Calculated properties

With rev-vdW-DF2, we obtain for Co_2 cluster on Ge(100)-(2×1) with H on both dimer atoms, one apiece (lowest form found, including any reaction with the surface) (remark: the same calculation in r2SCAN+rVV10 missed its lab check; it reacts with the surface, and a lower structure may well be missing) an energy per atom relative to the bulk metal of 1.67 eV and an E$_b$ = (E$_{slab}$ + n E$_{atom}$ − E$_{cluster}$/slab)/n of 3.50 eV. Calculations on Y on Hf's site next to Zr on Hf's site in HfO2 (space group Pca21) (charge +1, spin 1, about C1 symmetry, nucleus: Hf with 7 O at 2.05 to 2.21 Å, 4.2 Å from the atom with the most spin) with DD-PBE0 on HSE06 geometries (remark: the electron may be partly the host's own; the isotropic part lacks core polarization) yield a ¹⁷⁷Hf Fermi contact hyperfine interaction of -10.8 MHz and a ¹⁷⁷Hf anisotropic hyperfine parameter b (A∥ = a + 2b) of 0.34 MHz. Calculations on Ga_i near the amorphous SiO$_2$/amorphous InGaZnO$_4$ interface, model 2 (2.3 Å into the amorphous SiO2 from interface 2, bonded to 5 O at charge +3, bonded to 1 O at charge +1) with HISS (remark: one site in one model; not converged with the cell's size; an unsure charge correction; its depth differs with its charge; the same calculation in HSE06 missed its lab check) yield a (+3/+1) charge transition level above the VBM of amorphous InGaZnO$_4$ of 3.38 eV. With r²SCAN ΔSCF, we obtain for an O atom (neighbours Ga at 1.91 Å (which has 4 O), In at 2.08 Å (4 O), In at 2.22 Å (5 O), In at 2.38 Å (6 O); 2.84 Å from the defect) at an O vacancy holding one H (charge +1; as H on metal; the missing O was bonded to 4 In; nearest metals In at 2.1 Å, In at 2.2 Å, In at 2.6 Å, In at 2.6 Å and In at 3.7 Å) in amorphous indium gallium zinc oxide with an atomic ratio of In:Ga:Zn = 3:1:1 (remark: not checked against measurements; a learned potential made the glass; without the cell's charged background, about 0.2 eV higher per unit of positive charge) a core-electron binding energy shift ΔCEBE of O 1s from the O mean in the defect-free film of 0.83 eV. With ωB97M-V/SMD//B3LYP-D4, we obtain for the aqueous WO$_2$(OH)-OWO$_2$OH + OH⁻ reaction (W–O cleavage, WO$_3$ cluster model) (2 further explicit waters, etchant at 1 mol/L, hydrolysis) (remark: this method missed its lab check; rough, as its top isn't a saddle; the metal has fewer neighbors than in many solids, so may react far more easily than its film; the metal may hold too few waters; ωB97M-V's barriers on metals are below measured ones; forms with a further bridge, which can be much lower, were left out) a gas-phase electronic contribution to ΔG‡ at 25 °C of 13.5 kJ/mol, an implicit-solvent correction to the activation free energy at 25 °C of 14.0 kJ/mol, a zero-point vibrational energy (ZPVE) contribution to the Gibbs energy of activation at 25 °C of -2.9 kJ/mol, a thermal correction to ΔH‡ at 25 °C (ZPE not included) of -0.6 kJ/mol and an activation entropy term −TΔS‡ at 25 °C of 1.1 kJ/mol. Calculations on a Ca-on-Ga substitution in gallium(III) antimonide (in the growth that favours it most, with chemical potentials relative to the elements of -2.2 eV for Ca and -0.42 eV for Ga) with r²SCAN+rVV10 with HSE06 band edges (remark: an unsure finite-size correction; not checked against measurements) yield a formation energy E$_f$ of the defect with charge -1 for a Fermi level at the top of the valence band of 2.38 eV and a formation energy with the Fermi level at midgap of 1.94 eV. Calculations on Mo on In's site in bixbyite In2O3 (space group Ia-3) (charge +1, spin 1, on the In site with 6 O at a mean 2.19 Å, about C2 symmetry, nucleus: Mo with 6 O at 2.01 to 2.16 Å, part of the defect and with the most spin) with PBEsol on HSE06 geometries (remark: not checked against measurements) yield a ⁹⁵Mo nuclear quadrupole coupling constant of 6.50 MHz. Calculations on an interstitially incorporated O$_2$ molecule in amorphous indium-zinc oxide (In:Zn molar ratio of 1:3) (at a site beside a void where it rests at charge 0 as a triplet O2 molecule, with O bonded to Zn at 2.45 Å, In at 2.46 Å, and O bonded to Zn at 2.34 Å) with HSE06 (relaxed in HSE06) (remark: a learned potential made the glass; not checked against measurements, and a related check on crystals missed; one site in one model) yield a double acceptor level (−1/−2) below E$_c$ of 0.30 eV. Calculations on an Al-on-Sn substitution in cassiterite (stannic oxide) (net spin 1 μB at charge 0 and 0 μB at charge -1) with r²SCAN + one-dimensional multiphonon theory with HSE06 coupling (remark: from an extrapolated curve; near or past the s-wave limit, so it only shows fast capture; such values missed their lab check badly, and real capture can be far faster) yield a direct nonradiative multiphonon hole capture cross section at T = 300 K, initial charge state -1 of 2.4e-13 cm². With DLPNO-CCSD(T)/CBS//B3LYP-D4 plus ωB97M-V/SMD solvation, we obtain for F⁻-induced Ge–Si bond scission in the SiGe model cluster Ge(OH)F$_2$-SiH$_3$ in water (3 further explicit waters, etchant at 1 mol/L, associative path) (remark: this method missed its lab check) a ΔG$_{RC}$ relative to isolated reactants (T = 25 °C) of 24.7 kJ/mol, a Gibbs energy of the addition intermediate at 25 °C measured from the isolated reactants of 7.8 kJ/mol, a Gibbs energy of the second transition state relative to the separated reactants (Ge-O forms, Ge-Si breaks and H transfer, 25 °C) of 176.5 kJ/mol and a G$_{rel}$ of the product complex (25 °C, reference: infinitely separated reactants) of -16.7 kJ/mol. Calculations on the reaction Ti(CH3)2Cp2* → Ti(CH3)2(Cp)* + (Cp)* on Si-terminated TiSi(210) (axes b < c < a) with rev-vdW-DF2 (remark: DFT didn't follow the whole path; the saddle is mainly another motion than the bond's breaking) yield a r(Ti···C) of the scissile bond in the transition structure of 2.35 angstrom, an imaginary frequency of the transition state (magnitude, rigid slab) of 80 cm⁻¹, a q$_{ads}$(TS), net Bader charge of -0.31 e and a ZPVE correction to the forward barrier height of -0.12 eV. With r²SCAN+rVV10//rev-vdW-DF2, we obtain for H$_2$O* → OH* + H* on Rh(111) precovered with 3.0 PF$_3$/nm² (1.01 nm² cell) (remark: not checked against measurements; the slab's lower magnetic state isn't used) a reaction energy with each species adsorbed separately of -0.09 eV.